First-principles data

crystal; case; functional; remark; result
the aqueous cleavage of the Si-O bond of Si(C(CH3)3)(CH3)2-OSiH3 (a cluster model of a silylated oxide or low-k film) by water (helped by H3PO4); 3 further explicit waters, etchant at 1 mol/L, direct path with no adduct; r2SCAN-D4/SMD//B3LYP-D4; "this method missed its lab check; the change with temperature is unreliable"; "lg(k/s⁻¹) per bond from Eyring theory at 80 °C and c(etchant) = 1 mol/L -7.1; lg(k/s⁻¹) per bond from Eyring theory at 160 °C and c(etchant) = 1 mol/L -5.3"
OH⁻-induced splitting of GaCl₂(H₂O)-OGa(OH)₂(H₂O) (Ga₂O₃ model cluster) at its Ga–O bond under aqueous conditions; hydrolysis reaction, 3 additional explicit waters, etchant concentration 1 mol/L; PBE0-D3(BJ)/SMD//B3LYP-D4; "this method missed its lab check; the change with temperature is unreliable; the metal has fewer neighbors than in many solids, so may react far more easily than its film; the metal may hold too few waters; ωB97M-V's barriers on metals are below measured ones; forms with a further bridge, which can be much lower, were left out"; lg(k/s⁻¹) per bond from Eyring theory at 80 °C and c(etchant) = 1 mol/L 8.0
HF₂⁻-induced splitting of Si(GeH₃)(SiH₃)(OH)-GeH₃ (SiGe model cluster) at its Si–Ge bond under aqueous conditions; associative attack at 1 molar etchant, with 3 more water molecules included explicitly; PBE0-D3(BJ)/SMD//B3LYP-D4; "this method missed its lab check; the change with temperature is unreliable; ωB97M-V's barriers for Ge and SiGe are far above those from measured etch rates"; lg(k/s⁻¹) per bond from Eyring theory at 80 °C and c(etchant) = 1 mol/L 1.8
HF₂⁻-induced splitting of Al(NH₂)₂(NH₃)-NHAl(NH₂)₂(NH₃) (AlN model cluster) at its Al–N bond under aqueous conditions; 3 extra explicit H2O, [etchant] = 1 M, incoming ligand coordinates to the metal first; r2SCAN-D4/SMD//B3LYP-D4; "this method missed its lab check; the change with temperature is unreliable; the metal has fewer neighbors than in many solids, so may react far more easily than its film; the metal may hold too few waters; ωB97M-V's barriers on metals are below measured ones; forms with a further bridge, which can be much lower, were left out"; lg(k/s⁻¹) per bond from Eyring theory at 80 °C and c(etchant) = 1 mol/L 6.2
reaction in water in which H₂O₂, acting with HCl, oxidizes the Ge–Si bond of GeH₂(SiH₃)-SiH₃ (a molecular model of SiGe); 3 more explicit waters, c(etchant) = 1 mol/L, etchant preassembled, oxidation in one step; r2SCAN-D4/SMD//B3LYP-D4; "this method missed its lab check; the change with temperature is unreliable; another saddle is lower in this method; ωB97M-V's barriers for Ge and SiGe are far above those from measured etch rates"; log₁₀(k_TST/s⁻¹) per bond (80 °C, [preassociated etchant] = 1 M) -3.3
hydrolysis of the Si-H bond of SiH₂(GeH₃)-H (a cluster model of SiGe) by water assisted by NH₃ in aqueous solution; associative attack at 1 molar etchant, with 3 more water molecules included explicitly; LC-ωPBE-D3(BJ)/SMD//B3LYP-D4; "this method missed its lab check; the change with temperature is unreliable"; lg(k/s⁻¹) per bond from Eyring theory at 80 °C and c(etchant) = 1 mol/L -2.6
aqueous F⁻ attack on cluster-modeled low-k organosilicate (Si(OH)₃-CH₃) with Si-C bond rupture; associative attack at 1 molar etchant, with 4 more water molecules included explicitly; ωB97M-V/C-PCM//B3LYP-D4; "this method missed its lab check; the change with temperature is unreliable"; lg(k/s⁻¹) per bond from Eyring theory at 80 °C and c(etchant) = 1 mol/L -11.7
the aqueous cleavage of the Si-N bond of Si(NH2)2(OH)-NHSiH3 (a cluster model of silicon nitride) by OH⁻; 2 further explicit waters, etchant at 1 mol/L, associative path; LC-ωPBE-D3(BJ)/SMD//B3LYP-D4; "this method missed its lab check; the change with temperature is unreliable; ωB97M-V's Si-N barriers are far below those from measured etch rates"; lg(k/s⁻¹) per bond from Eyring theory at 80 °C and c(etchant) = 1 mol/L 1.8